Simulation summary

At the PBEsol level, a Mn substitutional on Si in 4H-CSi (-2 charge state with 5 unpaired electrons, at the Si k site of the 4H polytype) shows an on-site force constant of Mn along the softest direction of 14.0 eV/Å², a middle eigenvalue of the on-site force-constant matrix of Mn of 14.1 eV/Å² and an on-site IFC of Mn (stiffest axis) of 15.8 eV/Å².